We ran r2SCAN on r2SCAN+rVV10 geometries on the adsorbed product of the step O-H* + GaEt3 → O-GaEt2* + C2H6 on hydroxylated α-Al2O3(0001), with 15.3 bridging OH per nm² (coverage 0.73 per nm²) (remark: the product may have lower forms) and found that its change in the vacuum energy level from the adsorbate-free to the adsorbate-covered surface is 0.31 eV.
We ran r2SCAN on r2SCAN+rVV10 geometries on intact adsorbed ZrCl4 on fluorinated monoclinic HfO2(001), with 7.6 bridging F per nm² (coverage 0.95 per nm²) (remark: one of several forms of this termination; the surface is metastable, as it has a lower form) and found that its change in the vacuum energy level from the adsorbate-free to the adsorbate-covered surface is 0.56 eV.
We ran r2SCAN on r2SCAN+rVV10 geometries on the adsorbed product of the step O-Co(C5H5)* + HCOOH → O-Co(O2CH)* + CpH (earlier: CoCp2 binds at O-H and loses Cp as CpH) on α-cristobalite SiO2(101) with 4.9 single silanols per nm² (coverage 0.61 per nm²) (remark: the product may have lower forms) and found that its change in the vacuum energy level from the adsorbate-free to the adsorbate-covered surface is -0.13 eV.